## VNbO4 (Cmmm), +3% biaxial strain in the (010) plane, other dimensions held
PBEsol results
DOS within ~0.2 eV of EF: 0.601 states/eV per atom
spin polarisation near the Fermi level: 86.43 %
max. atomic spin moment ms: 1.320 Bohr magnetons
ΔE vs. the undeformed cell: 33.09 meV atom⁻¹
average in-plane stress (tensile positive): 15.55 GPa

## Mg3PAs (Pmm2), +3% biaxial strain in the (001) plane, other dimensions held
PBEsol results
ΔE vs. the undeformed cell: 15.37 meV atom⁻¹
average in-plane stress (tensile positive): 3.405 GPa

## zirconium oxysulfide (ZrOS) (I-4m2)
PBEsol results
remark: doubtful: the gap is so narrow that the bands may be inverted
conduction-band effective mass: 0.17 m0

## CdZnSSe (Pmm2)
Stillinger-Weber (force field) results
wavenumber of the lowest-lying optical phonon at the Brillouin zone centre (negative if imaginary): 126.1 cm⁻¹

## WPtSe2Te2 (P3m1)
r2SCAN results
computed bandgap energy: 0.00 eV

## YGa3O6 (R3), -1% biaxial strain in the (0001) plane
PBEsol results
remark: doubtful: it includes the strain energy of another functional's geometry
ΔE vs. the undeformed cell: -2.713 meV atom⁻¹

## Na3As-type lithium phosphide, +1% biaxial strain in the (11-20) plane
MACE-MPA-0+D3(BJ) (machine-learned potential) results
ΔE vs. the undeformed cell: 0.968 meV atom⁻¹
average in-plane stress (tensile positive): 1.102 GPa

## Al4SeS3 (P3m1)
PBE+D3(BJ) results
conduction-band effective mass: 0.51 m0